compound, space group, system, method, result
Cu6CdGeS8, #216, (110) surface, the study of adsorption in HSE06+D4 (starting from r2SCAN's structures), adsorption energy of H by HSE06+D4 -0.96 eV
TeSeO4, Ima2, Mn on Se's site, "r2SCAN, against HSE06's band edges", "defect's donor level, below the conduction-band bottom 2.74 eV; defect's acceptor level, above the valence-band top 1.79 eV"
TlCuHf2Se5, #63, (010) surface, r2SCAN+rVV10, surface energy 0.26 J/m2
strontium thiocyanate, #15, (100) surface, "DD-RSH-CAM, as a correction to r2SCAN", electron affinity by DD-RSH-CAM 1.55 eV; ionisation energy by DD-RSH-CAM at the most stable face 8.13 eV